Calculated properties

Calculations on the gas-phase dissociative electron attachment e⁻ + n-C3F7I → CF3CF2CFI⁻ + F (parent molecule: heptafluoro-1-iodopropane) with B2GP-PLYP-D3(BJ)//ωB97X-D3(BJ) (remark: not checked against measurements) yield a thermochemical threshold at 0 K of 2.43 eV.
Calculations on the gas-phase dissociative ionization e⁻ + AsFCl → AsCl + F⁺ + 2 e⁻ with PBE0-D3(BJ)//ωB97X-D3(BJ) (remark: not checked against measurements) yield a thermochemical threshold at 0 K of 21.71 eV.